Relaxed structures from a DFT study of Cu at the coincidence interface of Rh(111) with β-Si3N4(0001)

They can include metastable forms and reference structures, such as a clean host or a free molecule. Learned potentials proposed many of the starting structures, and made any amorphous part.

A slab (CuN96Rh125Si72, net moment 0.9 μB), relaxed in r2SCAN with the first 67 atoms held:
294
Lattice="13.4368 0 0 -6.7184 11.6366 0 0 0 34" pbc="T T F"
N 11.208 1.063 15.329
N 2.041 1.396 15.323
N 6.912 1.42 15.329
N 4.489 4.951 15.323
N 0.187 5.293 15.323
N 8.804 5.268 15.328
N -2.246 8.872 15.328
N 6.876 9.137 15.328
N 2.033 9.157 15.329
Si 5.164 1.599 15.392
Si -1.199 2.487 15.392
Si 9.484 3.669 15.429
Si -1.53 5.523 15.445
Si 5.546 6.323 15.445
Si 2.751 7.554 15.392
Si 5.152 9.348 15.429
Si -1.201 10.26 15.429
Si -4.018 11.432 15.445
N -2.229 3.907 15.501
N 4.496 7.736 15.501
N -2.269 11.634 15.501
N 2.239 3.88 16.629
N 8.957 0.001 16.717
Si 1.521 2.249 16.732
N -0.155 2.424 16.71
N 4.697 2.535 16.71
Si 4.01 4.074 16.732
Si 1.185 5.317 16.732
N 2.175 6.682 16.71
N -4.48 7.759 16.713
Si 10.708 0.245 16.761
Si 7.87 1.396 16.761
N 9.006 2.753 16.848
Si 8.342 6.039 16.802
N 6.59 6.101 16.846
N -1.86 6.539 16.846
Si -2.683 8.087 16.802
Si 7.775 9.151 16.802
Si 1.574 9.999 16.761
N 4.597 10.22 16.848
N -0.169 10.304 16.848
N -4.733 10.638 16.846
Rh 6.217 4.757 18.527
Rh -0.51 6.887 18.527
Rh -5.709 11.633 18.527
Rh 10.272 2.327 18.563
Rh 8.904 4.658 18.646
Rh -1.767 9.263 18.646
Rh 3.595 9.336 18.563
Rh 6.298 9.356 18.646
Rh -0.433 11.614 18.563
Rh -0.466 2.344 18.696
Rh 4.921 2.306 18.696
Rh 2.261 6.99 18.696
Rh 3.647 0.03 18.823
Rh 8.957 0.001 18.842
Rh 11.728 0.05 18.779
Rh 7.529 2.376 18.779
Rh -1.799 4.586 18.823
Rh -3.114 6.835 18.813
Rh 4.869 7.025 18.823
Rh 7.474 7.038 18.813
Rh 0.896 9.214 18.779
Rh -4.362 9.404 18.813
Rh 2.267 2.317 18.878
Rh 0.871 4.637 18.878
Rh 3.578 4.686 18.878
Cu 6.277 11.316 6.399
N 4.479 0.011 6.505
N 11.188 3.839 6.523
N 4.504 7.781 6.505
N 11.484 0.869 6.731
N 1.879 1.312 6.714
N 6.955 1.42 6.692
Si -1.159 2.366 6.679
N 4.483 4.93 6.703
N 0.204 5.3 6.703
N 8.716 5.279 6.715
N -2.259 8.815 6.699
N 2.045 9.186 6.693
N 6.921 9.452 6.735
Si 5.377 1.45 6.942
Si 2.797 7.794 6.944
Si 5.28 9.296 6.923
Si -1.422 10.155 6.948
Si 2.802 0.022 6.984
Si 9.531 3.919 6.966
Si -1.381 5.278 6.951
Si 5.293 6.285 6.959
N 8.975 0.012 8.061
Si 10.717 0.177 8.097
Si 7.938 1.424 8.06
Si 1.501 2.268 8.079
N 4.656 2.41 8.148
N 2.246 3.861 8.065
Si 3.98 4.064 8.058
Si 1.199 5.279 8.051
Si 8.245 6.152 8.066
N 8.936 7.771 8.062
Si -2.742 7.939 8.055
Si 7.937 9.203 8.104
Si 1.544 10.041 8.056
N -0.225 2.527 8.172
N 9.037 2.811 8.167
N -2.066 6.296 8.157
N 6.482 6.432 8.167
N 2.295 6.7 8.151
N 4.587 10.137 8.246
N -0.227 10.267 8.158
N -4.386 10.571 8.206
N 11.222 1.008 9.583
N 1.981 1.41 9.589
N 6.968 1.471 9.574
Si 5.219 1.613 9.626
Si -1.206 2.455 9.591
Si 9.444 3.708 9.636
N -2.241 3.895 9.58
N 4.516 4.865 9.577
N 8.677 5.294 9.585
N 0.245 5.351 9.578
Si -1.507 5.5 9.633
Si 5.507 6.313 9.644
Si 2.704 7.581 9.626
N 4.469 7.74 9.591
N -2.211 8.748 9.579
N 1.959 9.172 9.577
N 6.952 9.226 9.594
Si -1.203 10.186 9.632
N -2.226 11.635 9.575
Si 5.193 9.348 9.668
Si -3.985 11.467 9.666
N 8.958 0 11.022
Si 10.705 0.19 11.027
Si 7.928 1.421 11.022
Si 1.519 2.273 11.025
N -0.231 2.454 11.04
N 4.71 2.456 11.046
N 2.239 3.878 11.027
Si 3.985 4.063 11.023
Si 1.2 5.296 11.022
Si 8.247 6.15 11.031
N -4.479 7.757 11.031
Si -2.732 7.945 11.028
Si 7.922 9.173 11.04
Si 1.527 10.032 11.022
N 8.957 2.85 11.062
N -2.008 6.343 11.065
N 6.494 6.331 11.067
N 2.231 6.726 11.051
N -0.226 10.207 11.061
N 4.705 10.214 11.082
N -4.481 10.601 11.078
N 4.475 -0.001 12.516
N 11.212 1.026 12.472
N 1.993 1.408 12.473
N 6.944 1.442 12.468
Si 5.191 1.607 12.494
Si -1.203 2.463 12.487
Si 9.453 3.692 12.512
N -2.24 3.885 12.518
N 4.501 4.903 12.468
N 0.22 5.325 12.47
N 8.72 5.291 12.478
Si -1.53 5.494 12.518
Si 5.521 6.336 12.522
Si 2.731 7.57 12.495
N 4.481 7.756 12.521
N -2.225 8.788 12.476
N 1.997 9.171 12.47
N 6.939 9.195 12.483
Si 5.188 9.364 12.525
Si -1.206 10.219 12.512
Si -3.994 11.447 12.529
N 8.957 0.001 13.936
Si 10.705 0.187 13.912
Si 7.924 1.424 13.911
Si 1.521 2.27 13.909
N -0.228 2.453 13.921
N 4.708 2.458 13.922
N 2.239 3.88 13.923
Si 3.991 4.066 13.908
Si 1.2 5.304 13.908
Si 8.259 6.145 13.924
N 2.235 6.728 13.923
N -4.478 7.758 13.943
Si -2.732 7.96 13.923
Si 7.911 9.169 13.927
Si 1.524 10.031 13.911
N 8.961 2.844 13.955
N 6.509 6.318 13.963
N -2.007 6.359 13.962
N -0.225 10.22 13.954
N 4.697 10.215 13.961
N -4.502 10.598 13.967
Rh 11.618 1.544 20.849
Rh 2.249 8.556 20.85
Rh 0.89 1.524 20.922
Rh 6.286 1.527 20.85
Rh 4.947 3.885 20.922
Rh 0.877 6.217 20.921
Rh 8.921 6.185 20.914
Rh -3.104 8.508 20.913
Rh 4.916 8.554 20.949
Rh 7.617 8.569 20.913
Rh 3.631 1.54 20.979
Rh 8.952 1.556 20.958
Rh -0.479 3.837 20.98
Rh 2.238 3.872 21.032
Rh 7.598 3.891 20.963
Rh 10.287 3.852 20.952
Rh -1.786 6.184 20.962
Rh 3.565 6.249 20.979
Rh 6.25 6.205 20.964
Rh -0.454 8.508 20.964
Rh 0.889 10.849 20.958
Rh -4.467 10.873 20.963
Rh -1.767 10.855 20.953
Rh 3.593 10.857 20.961
Rh 6.292 10.863 20.966
Rh -0.441 0.772 23.133
Rh 2.244 0.773 23.149
Rh 4.942 0.772 23.14
Rh 7.616 0.775 23.129
Rh 10.303 0.767 23.128
Rh 6.266 3.104 23.133
Rh 8.947 3.104 23.144
Rh 11.637 3.083 23.143
Rh -0.449 5.42 23.149
Rh 4.921 5.428 23.148
Rh 10.289 5.416 23.131
Rh 0.89 7.746 23.134
Rh 3.574 7.767 23.14
Rh 6.268 7.768 23.129
Rh 8.957 7.752 23.093
Rh -3.122 10.074 23.132
Rh -0.45 10.068 23.144
Rh 2.234 10.079 23.129
Rh 4.938 10.086 23.145
Rh 0.886 3.099 23.166
Rh 3.585 3.09 23.167
Rh 2.244 5.433 23.165
Rh 7.595 5.434 23.152
Rh -1.791 7.733 23.152
Rh -5.806 10.091 23.155
Rh -0.458 2.318 25.312
Rh 2.241 2.321 25.338
Rh 4.934 2.316 25.312
Rh 7.611 2.316 25.324
Rh 10.294 2.318 25.304
Rh -1.798 4.643 25.324
Rh 0.894 4.646 25.338
Rh 3.58 4.65 25.336
Rh 6.268 4.643 25.323
Rh 8.953 4.648 25.319
Rh -3.144 6.972 25.298
Rh -0.443 6.977 25.323
Rh 2.241 6.987 25.311
Rh 4.925 6.983 25.324
Rh 7.614 6.986 25.297
Rh -4.472 9.298 25.3
Rh -1.789 9.3 25.32
Rh 0.9 9.304 25.324
Rh 3.584 9.31 25.304
Rh 6.272 9.305 25.32
Rh -5.828 11.635 25.324
Rh -3.129 11.627 25.324
Rh -0.444 11.628 25.304
Rh 2.239 11.63 25.312
Rh 4.924 11.635 25.324
Rh 0.895 1.548 27.476
Rh 3.587 1.544 27.479
Rh 6.271 1.544 27.472
Rh 8.954 1.545 27.47
Rh 11.64 1.551 27.471
Rh -0.455 3.874 27.481
Rh 2.239 3.876 27.492
Rh 4.926 3.875 27.475
Rh 7.612 3.878 27.478
Rh 10.298 3.877 27.475
Rh -1.791 6.205 27.46
Rh 0.896 6.205 27.474
Rh 3.584 6.209 27.479
Rh 6.272 6.202 27.46
Rh 8.956 6.206 27.46
Rh -3.139 8.528 27.462
Rh -0.449 8.528 27.479
Rh 2.243 8.533 27.471
Rh 4.927 8.532 27.475
Rh 7.617 8.529 27.463
Rh -4.483 10.858 27.462
Rh -1.791 10.856 27.476
Rh 0.899 10.858 27.471
Rh 3.581 10.862 27.472
Rh 6.271 10.859 27.478
